LDA predicts that GaIn2P3 (I-4m2) has a calculated smallest direct gap of 0.706 eV.
r2SCAN predicts that Li5CoMn2O8 (C2) has a magnetization M of 0.38 μB per atom.
PBE predicts that AlNbRu2 (P4/mmm) ([100] axis strained uniaxially by +2.4%) has a mean density of states in a window of roughly ±0.2 eV centred on E_F of 0.325 states/eV per atom, a strain-induced change in total energy of 7.116 meV/atom and a uniaxial stress σ (positive in tension) of 6.518 GPa.
LDA predicts that ordered In0.5GaAl0.5O3 (Cm) ([010] axis strained uniaxially by +3%) (remark: doubtful: it includes the strain energy of another functional's geometry) has a strain-induced change in total energy of 9.711 meV/atom.
LAK gives HfO6Sr2Ta (P4/mmm) (remark: doubtful: it includes the strain energy of another functional's geometry) a ΔH_f of -3.43 eV atom⁻¹.
HSE06 gives CsYO2 (P63/mmc) (at 6 GPa) a calculated band-gap energy of 4.29 eV.
PBE predicts that Ga2Ni3Pr (P-62m) has a volume per atom of 15.8 Å^3/atom.
HSE06 predicts that Mg2O6SiZr (R3) has a calculated smallest direct gap of 6.398 eV.